First-principles data

compound	space group	system	theory	remark	mean electron effective mass [electron masses]
BaSr2CaTe4	P2/m	-	WC	doubtful	0.30
C8H7BrO2	P-1	at 2 GPa	HSE06+D3(BJ)	-	5.41
C26H8Br2F14N2O4	P-1	-	HSE06+D3	doubtful: two programs disagree under rVV10	3.62
C8H6N2O2S4	P-1	at 0.5 GPa	HISS	-	1.01
AgC2N3	Cmcm	-	HSE06+D3(BJ)	-	0.41
Mo2S2SeTe	P3m1	-2% biaxial strain in the (0001) plane	r2SCAN+rVV10	-	0.54
C4F6	R-3m	at 4.5 GPa	DFT-LDA	doubtful	3.46
MgGaInSe2STe	P1	-	HSE06 hybrid DFT	-	0.20
ytterbium chloride (YbCl2)	P-3m1	-	r2SCAN+rVV10	-	0.73
LiTiIrSn intermetallic	F-43m	on the lattice of LiHfIrSn	BLYP	-	0.95
La3LuSc2O9	P3m1	-3% biaxial strain in the (0001) plane, other dimensions held	r2SCAN meta-GGA	-	1.78
zinc-blende AlN	-	at 12 GPa	DFT (PBEsol)	-	0.36
SnGeO3	P21/c	-	rev-vdW-DF2	-	0.59
Sn2ZnO3	P21/m	-	rev-vdW-DF2	-	1.26
scheelite-type BaWO4	I41/a	-	optB88-vdW	doubtful	1.54
AgGaP2Se6	P-31c	+1% biaxial strain in the (0001) plane	r2SCAN+D3(BJ)	-	0.21